| formula | symmetry | system | functional | remark | result |
|---|---|---|---|---|---|
| TaRh2Al5 | Cm | - | r2SCAN+SOC | - | density of states within about 0.2 eV of the Fermi level 0.307 states/eV per atom |
| MgHf2N | C2/m | - | DFT-PBEsol | doubtful: it relaxed to a cell whose proportions differ from the given one's by over 8% | density of states within about 0.2 eV of the Fermi level 0.637 states/eV per atom; mean Fermi velocity 3.448 10⁵ m/s |
| Cu3Mg | Pm-3m | in the Cu3Ag lattice | DFT-PBEsol | - | density of states within about 0.2 eV of the Fermi level 0.309 states/eV per atom; shear modulus (Hill average) 46.88 GPa; Young's modulus (Hill average) 123.9 GPa; elastic constant C11 146.8 GPa; elastic constant C12 100.3 GPa; elastic constant C44 74.72 GPa |
| AgCuSe | P63/mmc | in the NaCuSe lattice | DFT (LDA) | - | density of states within about 0.2 eV of the Fermi level 0.083 states/eV per atom |
| Zn2InSb2 | I4/mmm | biaxial ε∥ = +2.4%, (110) plane | DFT-r2SCAN | - | density of states within about 0.2 eV of the Fermi level 0.297 states/eV per atom; energy relative to the unstrained cell 2.361 meV/atom; mean in-plane stress, positive in tension 0.724 GPa |
| ScHf3C2Te2 | P3m1 | - | MS2 | - | density of states within about 0.2 eV of the Fermi level 0.304 states/eV per atom |
| PtSnMoS6 | P3m1 | - | rev-vdW-DF2 | - | density of states within about 0.2 eV of the Fermi level 0.191 states/eV per atom |
| TaHfW2 | Fm-3m | in the TaNbW2 lattice | vdW-DF2 | - | density of states within about 0.2 eV of the Fermi level 1.171 states/eV per atom; mean Fermi velocity 5.567 10⁵ m/s; shear modulus (Hill average) 69.29 GPa; Young's modulus (Hill average) 188.4 GPa; elastic constant C11 306.2 GPa; elastic constant C12 182.2 GPa |
| CaPt2GaPb | P4/nmm | -1.6% biaxial strain in the (001) plane | DFT-r2SCAN | - | density of states within about 0.2 eV of the Fermi level 0.447 states/eV per atom; mean in-plane stress, positive in tension -1.187 GPa |
| Tl4SSe | C2/m | -1.6% biaxial strain in the (010) plane | DFT-r2SCAN | - | density of states within about 0.2 eV of the Fermi level 0.062 states/eV per atom |
| Lu3O | P63/mcm | -1.6% biaxial strain in the (10-10) plane | DFT-HSE06 | - | density of states within about 0.2 eV of the Fermi level 0.650 states/eV per atom; energy relative to the unstrained cell 4.868 meV/atom; mean in-plane stress, positive in tension -2.275 GPa |
| FeRh3Ni3 | I4mm | - | SCAN+rVV10 | - | density of states within about 0.2 eV of the Fermi level 1.160 states/eV per atom; spin polarisation near the Fermi level -27.06 %; largest spin moment on one atom 3.028 μB |
| TaSn2S3Se3 | P3m1 | - | r2SCAN+D3(BJ) | - | density of states within about 0.2 eV of the Fermi level 0.257 states/eV per atom |
| AuPSe2 | Pm | in the AuPS2 lattice | r2SCAN+D3(BJ) | - | density of states within about 0.2 eV of the Fermi level 0.242 states/eV per atom; mean Fermi velocity 3.157 10⁵ m/s |
| In2NBi | P4/nmm | in the La2NBi lattice | DFT-PBEsol | - | density of states within about 0.2 eV of the Fermi level 0.644 states/eV per atom |
| rock-salt NbC | - | [110]–[001] shear strain: +3.38% | DFT-r2SCAN | doubtful: the differences between the cells may be largely numerical noise or rounding | density of states within about 0.2 eV of the Fermi level 0.353 states/eV per atom; mean Fermi velocity 8.313 10⁵ m/s |
| Zr2Ti2Zn | Cmmm | - | DFT (LDA) | - | density of states within about 0.2 eV of the Fermi level 1.277 states/eV per atom |
| Sc2S | P63mc | - | DFT-r2SCAN | - | density of states within about 0.2 eV of the Fermi level 0.911 states/eV per atom |
| HgS | Pm-3m | - | DFT (LDA) | - | density of states within about 0.2 eV of the Fermi level 0.969 states/eV per atom; mean Fermi velocity 4.524 10⁵ m/s |
| Co3Pt2PdNi2 | Pmmm | +2.4% uniaxial strain along [001], other dimensions held | rSCAN | - | density of states within about 0.2 eV of the Fermi level 0.826 states/eV per atom; spin polarisation near the Fermi level -64.66 %; largest spin moment on one atom 2.154 μB |
| Sr3NiO | Pm-3m | - | LDA+U | - | density of states within about 0.2 eV of the Fermi level 0.543 states/eV per atom; shear modulus (Hill average) 25.00 GPa; Young's modulus (Hill average) 64.24 GPa; elastic constant C11 90.74 GPa; elastic constant C12 29.23 GPa; elastic constant C44 21.76 GPa |
| IrCo2NiAl4 | R-3m | - | DFT-PBEsol | - | density of states within about 0.2 eV of the Fermi level 0.435 states/eV per atom; spin polarisation near the Fermi level 6.76 %; largest spin moment on one atom 0.485 μB |
| Ni6Ga2Al | C2/m | - | r2SCAN+rVV10 | - | density of states within about 0.2 eV of the Fermi level 0.769 states/eV per atom |
| ScHfIrCo | F-43m | - | DFT-r2SCAN | - | density of states within about 0.2 eV of the Fermi level 0.313 states/eV per atom; mean Fermi velocity 5.109 10⁵ m/s; spin polarisation near the Fermi level 69.33 %; largest spin moment on one atom 1.441 μB |